DFT results

transition-state theory on HSE06-D3(BJ)//r²SCAN+rVV10 gives MoO2Cl2 adsorbed on a full inhibitor layer of butylsilane (bound by SiH3(nBu) + H* → SiC4H11* + H2; 2.7 per nm²) on amorphous Al2O3 with 7.2 OH per nm² (1.11 nm² cell, gas at 10 Pa) (remark: not checked against measurements; one patch of a glass that a learned potential made; the slab has a lower form; with estimated vibrations) a log10 of the equilibrium fractional coverage by the intact molecule at 400 °C, ignoring reactions of -7.2.
transition-state theory on rev-vdW-DF2//r²SCAN+rVV10 (no better than guessing on published processes) gives the initial uptake of (2,4-dimethylpentadienyl)(ethylcyclopentadienyl)ruthenium with no inhibitor on clean C54-type TiSi2(001) in comparison with amorphous SiO2 at a surface OH concentration of 4.1 per nm² (at 10 Pa precursor) (remark: this method missed its lab check on sticking probabilities; first steps on ideal surfaces, not a film's selectivity; one patch of a glass that a learned potential made; the limits are for a further step that takes 1 s or no time; the slab has a lower form; this approach missed its lab check on selectivity; uptake on SiO2 is rough; uptake on TiSi2(001) may be too high) a lower limit of log10(uptake rate on TiSi2(001) / uptake rate on SiO2) at 150 °C of 0.1 and an upper-bound log10 uptake-rate ratio TiSi2(001)/SiO2 at 150 °C of 9.6.
transition-state theory on rev-vdW-DF2//r²SCAN+rVV10 gives the reaction Hf(MeCp)2Me2 → Hf(MeCp)Me2* + MeCp* (Hf(MeCp)2Me2 = dimethylbis(methylcyclopentadienyl)hafnium) at a full inhibitor layer of butanethiol (bound by BuSH → C4H9S* + ½ H2; 5.7 per nm²) on clean Ru(0001) (1.57 nm² supercell, gas pressure 10 Pa) (remark: not checked against measurements; a surface atom is drawn up, over an unknown barrier; from a constrained structure, not a true saddle; the top may be a constrained point on the way into the layer; with estimated vibrations) a log10 of the forward rate constant from the adsorbed state (s⁻¹) at 250 °C of -55.7.
transition-state theory on optB88-vdW//r²SCAN+rVV10 gives the reaction Mo(cht)(CO)3 → C10H7MoO3* + H* (by C-H scission; Mo(cht)(CO)3 = tricarbonyl(cycloheptatriene)molybdenum) at a full inhibitor layer of 3-hexyne (bound by hexyne → C6H9* + ½ H2; 3.4 per nm²), less one molecule per cell, on clean W(110) (1.48 nm² supercell, gas pressure 10 Pa) (remark: not checked against measurements; from a constrained structure, not a true saddle; no path to this product was searched; other bonds change too; the top may be a constrained point on the way into the layer; with estimated vibrations) a log10 of the site-normalised net rate (s⁻¹) at 150 °C, parallel reactions not considered of -10.7, a log10 of the site-normalised net rate (s⁻¹) at 250 °C, parallel reactions not considered of -9.5 and a log10 of the site-normalised net rate (s⁻¹) at 350 °C, parallel reactions not considered of -8.6.
transition-state theory on HSE06-D3(BJ)//r²SCAN+rVV10 gives the reaction Mo(NtBu)2(NMe2)* + H2 → MoH(NtBu)2* + HNMe2 on Cu2O(100) with 5.6 bridging OH per nm² (a model of copper's native oxide), carrying the product of O-H* + Mo(NtBu)2(NMe2)2 → O-Mo(NtBu)2(NMe2)* + HNMe2 (1.43 nm² supercell, gas pressure 10 Pa) (remark: not checked against measurements; a higher saddle may lie on the way; an approximate top, which may be no true saddle) a log10 of the site-normalised net rate (s⁻¹) at 150 °C, parallel reactions not considered of -8.1, a log10 of the site-normalised net rate (s⁻¹) at 250 °C, parallel reactions not considered of -6.1, a log10 of the site-normalised net rate (s⁻¹) at 350 °C, parallel reactions not considered of -4.8 and a log10 of the site-normalised net rate (s⁻¹) at 450 °C, parallel reactions not considered of -3.8.
optB88-vdW//r²SCAN+rVV10 predicts that the reaction HfCl4 → HfCl3* + Cl* at a full inhibitor layer of pinacolborane (bound by HBpin + H* → BC6H12O2* + H2; 3.3 per nm²), less one molecule per cell, on amorphous HfO2 with 6.7 OH/nm² (A = 1.19 nm² per cell) (remark: not checked against measurements; one patch of a glass that a learned potential made) has a reaction energy with the products still adsorbed, referenced to the separated reactants of -1.20 eV.
transition-state theory on optB88-vdW//r²SCAN+rVV10 gives the reaction MoO2Br* + H2 → (MoO2Br·H2)* (with its H-H bond parted) on hydroxylated monoclinic ZrO2 (-111) surface, 4.5 bridging OH/nm², with the reaction product of O-H* + MoO2Br2 → O-MoO2Br* + HBr (1.33 nm² supercell, gas pressure 10 Pa) (remark: not checked against measurements; a structure isn't fully relaxed; the product can fall back, so it assumes a further step that takes 1 s; with estimated vibrations) a log10 of the site-normalised net rate (s⁻¹) at 150 °C, parallel reactions not considered of -18.1, a log10 of the site-normalised net rate (s⁻¹) at 250 °C, parallel reactions not considered of -16.8, a log10 of the site-normalised net rate (s⁻¹) at 350 °C, parallel reactions not considered of -16.0 and a log10 of the site-normalised net rate (s⁻¹) at 450 °C, parallel reactions not considered of -15.4.
transition-state theory on HSE06-D3(BJ)//r²SCAN+rVV10 predicts that the reaction F* + Hf(MeCp)2Me(OMe) → OMe* + Hf(MeCp)2MeF (Hf(MeCp)2Me(OMe) = methoxo(methyl)bis(methylcyclopentadienyl)hafnium) on a-Si3N4 surface at coverages of 4.3 nm⁻² for F and 4.3 nm⁻² for NH (1.16 nm² supercell, gas pressure 10 Pa) (remark: r2SCAN+rVV10 missed its lab check on sticking probabilities; a higher saddle may lie on the way; its edge-sharing tetrahedra may be unusually reactive; one patch of a glass that a learned potential made; the slab has a lower form) has a log10 of the forward rate constant from the adsorbed state (s⁻¹) at 250 °C of -1.0.
transition-state theory on rev-vdW-DF2//r²SCAN+rVV10 predicts that the reaction MoO2Cl2 → MoO2Cl2* (between the inhibitors) at a full inhibitor layer of hexanethiol (bound by HexSH → C6H13S* + ½ H2; 5.9 per nm²), less one molecule per cell, on clean Mo(110) (1.54 nm² supercell, gas pressure 10 Pa) (remark: not checked against measurements; from a constrained structure, not a true saddle; the adsorbed precursor is ionized, so this holds only at about one per cell; the inhibitors move aside, over an unknown barrier; the reference layer relaxed to a lower form; the top may be a constrained point on the way into the layer; with estimated vibrations) has a log10 of the site-normalised net rate (s⁻¹) at 250 °C, parallel reactions not considered of -1.9, a log10 of the site-normalised net rate (s⁻¹) at 400 °C, parallel reactions not considered of -1.6 and a log10 of the site-normalised net rate (s⁻¹) at 550 °C, parallel reactions not considered of -1.4.
transition-state theory on r²SCAN+rVV10 gives the reaction MoCl5 → MoCl4* + Cl* at a full inhibitor layer of acetylacetone (enol) (bound by Hacac + OH* → C5H7O2* + H2O; 3.1 per nm²), less one molecule per cell, on amorphous Ta2O5 with 4.7 OH/nm² (1.27 nm² supercell, gas pressure 10 Pa) (remark: not checked against measurements; a product has no bond to the surface, and might desorb; from a constrained structure, not a true saddle; one patch of a glass that a learned potential made; other bonds change too; the product can fall back, so it assumes a further step that takes 1 s; the reference layer relaxed to a lower form; the slab has a lower form; with estimated vibrations) a log10 of the site-normalised net rate (s⁻¹) at 400 °C, parallel reactions not considered of 1.2 and a log10 of the site-normalised net rate (s⁻¹) at 550 °C, parallel reactions not considered of -1.5.
transition-state theory on r²SCAN+rVV10 gives the reaction Ru(tmm)(CO)3 → Ru(tmm)(CO)2* + CO (Ru(tmm)(CO)3 = tricarbonyl(trimethylenemethane)ruthenium) on NH-terminated TiN(111) (a full NH monolayer on the sites of the next N layer) (0.93 nm² supercell, gas pressure 10 Pa) (remark: not checked against measurements; a product has no bond to the surface, and might desorb) an Arrhenius-form activation energy for release of the gaseous product from the surface at 250 °C of 0.12 eV, a log10 of the attempt frequency for desorption of the volatile product in s⁻¹ at 250 °C of 13.9 and a log10 of the desorption rate constant of the gaseous product in s⁻¹ at 250 °C of 12.7.
r²SCAN+rVV10 predicts that the reaction CoCp(CO)2 → Co(C5H5)(CO)* + CO* (CoCp(CO)2 = dicarbonyl(cyclopentadienyl)cobalt) at a full inhibitor layer of butanethiol (bound by BuSH → C4H9S* + ½ H2; 6.1 per nm²), less one molecule per cell, on clean Cu(111) (A = 1.48 nm² per cell) has a Co–C distance between the reacting atoms in the transition state of 3.30 angstrom, a Co–Cu distance between the reacting atoms in the transition state of 2.43 angstrom and a C–Cu distance between the reacting atoms in the transition state of 2.42 angstrom.